Compound	Space group	Theory	Result
Cu3SeS	Ama2	DFT (r2SCAN)	unscreened plasma energy of free electrons 2.33 eV; least unscreened plasma energy over polarisations 1.16 eV; lowest plasmon 1.79 eV; width of clear window above plasmon 0.25 eV; sunlight absorbed by an opaque piece 67 %; daylight through a 10 nm film 80 %
intermetallic IrPd2Ga8	C2/m	DFT (r2SCAN)	unscreened plasma energy of free electrons 4.90 eV; least unscreened plasma energy over polarisations 4.01 eV; lowest plasmon 15.10 eV; plasmonic quality −ε1/ε2 at 633 nm 0.27; sunlight absorbed by an opaque piece 36 %; daylight through a 10 nm film 22 %
Pd6PtGe2	R-3m	DFT (r2SCAN)	unscreened plasma energy of free electrons 3.77 eV; least unscreened plasma energy over polarisations 3.00 eV; plasmonic quality −ε1/ε2 at 633 nm 0.37; sunlight absorbed by an opaque piece 37 %; daylight through a 10 nm film 23 %; width of hyperbolic range 0.00 eV
intermetallic Mg2Ag2Au	C2/m	DFT (r2SCAN)	unscreened plasma energy of free electrons 7.45 eV; least unscreened plasma energy over polarisations 7.00 eV; lowest plasmon 8.12 eV; plasmonic quality −ε1/ε2 at 633 nm 1.2; sunlight absorbed by an opaque piece 21 %; daylight through a 10 nm film 29 %